r²SCAN gives Co at the Rh(111)/TaN(0001) coincidence interface with N-terminated WC-type TaN (substitutional solute on the Rh sublattice at 0.8 Å from the interfacial plane, 1.00 nm² per solute, 16:13 supercell matching, rotation 13.9°, in-plane strain in TaN of 1.5% and 1.5%) (remark: not checked against measurements; an idealized interface, with no sites tried inside the TaN) a segregation energy from a substitutional site in bulk Rh (negative if bound) of -0.36 eV.
r²SCAN predicts that Zr at the coincidence interface of Rh(111) with O-terminated α-quartz SiO2(0001) (substituting on the most open Rh site, one solute atom per 0.81 nm², matched at 13:4 surface cells, rotated by 13.9°, SiO2 strained by -1.5% and -1.5%) (remark: not checked against measurements; an idealized interface, with no sites tried inside the SiO2; the solute relaxes over 1 Å off that site) has a segregation energy from a substitutional site in bulk Rh (negative if bound) of -1.99 eV.